First-principles data

At the r2SCAN+rVV10 level, Cs2CeNp2S6 [C2/m] shows a nearest neighbours (Np–S) of 2.76 Å, a nearest neighbours (Ce–S) of 2.85 Å and a nearest neighbours (Cs–S) of 3.51 Å.
According to r²SCAN, Sc2Pd8Si [Immm] has an interband ε2 (3 eV) of 16 and an interband ε2 (5 eV) of 8.2.
At the r²SCAN level, Na2MgF4 [Pbam] shows a quadrupole coupling size (Mg) of 6.43 MHz and a highest NQR line (Mg) of 1.71 MHz.
According to r²SCAN, creedite (Ca3Al2(SO4)(OH)2F8·2H2O) has an electrons per atom (filled shells, Al 3p) of 0.5, a band centre from the valence band top (filled shells, Al 3p) of -4.11 eV, an electrons per atom (filled shells, H 1s) of 0.3, a band centre from the valence band top (filled shells, H 1s) of -6.31 eV, an electrons per atom (filled shells, S 3p) of 1.2 and a band centre from the valence band top (filled shells, S 3p) of -5.61 eV.
According to r²SCAN, CaAl2C2 [P-3m1] has an elastic constant (C11) of 315 GPa, an elastic constant (C12) of 58.1 GPa, an elastic constant (C13) of 48.0 GPa, an elastic constant (C33) of 259 GPa, an elastic constant (C44) of 110 GPa and an elastic constant (C14) of -19.6 GPa.
At the r²SCAN level, SrPd2GaAs [P4/nmm] shows a colour CIELAB (L*) of 80, a colour CIELAB (a*) of 1, a colour CIELAB (b*) of 19 and a colour CIELAB (C*) of 19.
At the r²SCAN level, Rb3OsBr2F6 [P-3m1] shows a nearest neighbours (Os–F) of 1.89 Å, a nearest neighbours (Rb–F) of 3.24 Å and a nearest neighbours (Rb–Br) of 3.35 Å.
At the r2SCAN+rVV10 level, ordered Ta0.8Nb0.2Se2 [R3m] shows a field gradient Vzz (Nb) of -7.97 ×10²¹ V/m², a field gradient's asymmetry (Nb) of 0.00, a quadrupole coupling size (Nb) of 61.6 MHz and a highest NQR line (Nb) of 10.3 MHz.
According to r2SCAN+rVV10, GaCrTe3 [Pnma] has an effective density of valence states at 300 K of 2.6e+19 per cm³, a distance to the next valence band of its spin of 0.00 eV and a distance to the valence top of the other spin of 0.12 eV.
At the r²SCAN level, Zr3Co2In3 [P-62m] shows a net moment of 0.00 μB per atom.
According to HSE06, KNaScF5 [C2/c] has a calculated band gap of 8.77 eV.
At the r²SCAN level, Fe2CoPd3 [Cmmm] shows a plasma frequency of 6.02 eV, a rms Fermi velocity of 5.61 ×10⁵ m/s, a resistivity times mean free path of 10.7 ×10⁻¹⁶ Ω m², a lowest plasma frequency of 5.76 eV, a highest plasma frequency of 6.44 eV and a resistivity times mean free path along best axis of 9.38 ×10⁻¹⁶ Ω m².